{"formula": "SiO2(101) (α-cristobalite, 4.9 single silanols/nm²)", "case": "band of the O-H stretch of hydrogen-bonded OH bonded to Si (one mode per cell) at the reacting site after the step O-SiMe3* + AlCl3 → O-AlCl2* + SiMe3Cl (earlier: SiMe3(NMe2) binds at O-H and loses NMe2 as HNMe2), 1.6 nm² cell", "xc": "rev-vdW-DF2", "remark": "the product may have lower forms", "mean length of the stretching bonds [Å]": 0.983}